Compound  Case  Theory  Remark  Segregation energy from the same sort of site in bulk MoSi2 (negative if bound) (most stable site) [eV]
interstitial N at the (112)[1-10] symmetric tilt grain boundary in C11b MoSi2  1.22 solute atoms per nm²  r²SCAN  not checked against measurements  -1.57